[HSE12s] MoNi7 [P-6m2], under biaxial strain of -0.5% in the (0001) plane: calculated energy gap = 0.00 eV
[HSE06 hybrid DFT] MgAlInSiO6 [R3]: calculated energy gap = 5.44 eV
[HSE06 hybrid DFT] P3Cl14Br [I4/m]: calculated energy gap = 2.82 eV
[rVV10] C3H5NSe2 [P-1]: calculated energy gap = 2.46 eV
[TASK] GaAlAs2 [P3m1], in the unit cell of InAlAs2: calculated energy gap = 1.14 eV
[evGW@r2SCAN] SnCl2F [I4/mmm]: calculated energy gap = 3.90 eV
[HSE03] Sc2AsSb [R-3m]: calculated energy gap = 0.00 eV
[PBEsol+D3(BJ)] SrLaAg2Si2 [Pmma], on the lattice of SrLaZn2Si2: calculated energy gap = 0.00 eV
[SCAN] In2NBi [P3m1]: calculated energy gap = 0.00 eV
[GGA-PBEsol] tetragonal scheelite bismuth vanadate: calculated energy gap = 2.09 eV
[HSE06+D3] C20H8O2 [P21/c]: calculated energy gap = 2.52 eV
[revTPSS] Au2In2Sb [P3m1], under 2 GPa pressure: calculated energy gap = 0.00 eV